{"formula": "monoclinic SnTa4O11", "sg": "P2/c, no. 13", "xc": "r2SCAN", "bulk modulus B [GPa]": 130}
{"formula": "trigonal Ni2Se3", "sg": "P-31c, no. 163", "xc": "r²SCAN+rVV10", "bulk modulus B [GPa]": 76}
{"formula": "tetragonal TiCl2F2", "sg": "I41/a, no. 88", "xc": "r2SCAN", "bulk modulus B [GPa]": 10}
{"formula": "NiAs-type titanium monoantimonide", "sg": "P63/mmc, no. 194", "xc": "r2SCAN", "bulk modulus B [GPa]": 94}
{"formula": "monoclinic Li2TlMgSbSe4", "sg": "Cm, no. 8", "xc": "r²SCAN+rVV10", "bulk modulus B [GPa]": 31}
{"formula": "trigonal CuHf3S6", "sg": "P31m, no. 157", "xc": "PBEsol", "bulk modulus B [GPa]": 57}
{"formula": "Cu3PS4", "sg": "P-43m", "xc": "r2SCAN", "bulk modulus B [GPa]": 88}
{"formula": "Nd2MgCu2", "sg": "P4/mbm", "xc": "r2SCAN", "bulk modulus B [GPa]": 59}
{"formula": "monoclinic ZnIn2SiP4", "sg": "Pc, no. 7", "xc": "r²SCAN+rVV10", "bulk modulus B [GPa]": 81}
{"formula": "Ni2Al4Se", "sg": "R-3m", "xc": "r2SCAN", "bulk modulus B [GPa]": 52}
{"formula": "tetragonal CsMgAs", "sg": "P4/nmm, no. 129", "xc": "r2SCAN", "bulk modulus B [GPa]": 22}
{"formula": "Ti8C2N5", "sg": "Immm", "xc": "PBEsol", "bulk modulus B [GPa]": 261}